DFT results

Formula  Case  Theory  Remark  Axial component b of the ¹⁸¹Ta hyperfine tensor (A∥ = A_iso + 2b) [MHz]
ferroelectric orthorhombic HfO2  Ta incorporated on the Hf sublattice adjacent to Zr incorporated on the Hf sublattice, charge -1, spin 1, about C1 symmetry, nucleus: Ta with 7 O at 2.12 to 2.30 Å, part of the defect and with the most spin  DD-PBE0 on HSE06 geometries  transition-metal guests' couplings missed their lab check; the electron may be partly the host's own; the orbital term is left out, and may be large; the isotropic part lacks core polarization  15.6